Computed values

rev-vdW-DF2 predicts that CHOH adsorbed on Ir(111) already carrying 2.9 CH₂CHCH₂ adsorbates per square nanometre (lateral cell area: 1.03 nm²) has a shortest C-Ir distance (adsorbate C, surface Ir) of 1.89 Å, a d_C–H of the adsorbed species of 1.10 Å, a d_C–O of the adsorbed species of 1.32 Å and a d_O–H of the adsorbed species of 1.00 Å.